With DFT (LDA), we obtain for LaTiSnO6 (space group I-4) (remark: doubtful: the cell and its end members may not have kept one structure) a LaTi2O6–LaSn2O6 mixing energy (I-42m endmembers as reference) of 1.782 meV/atom.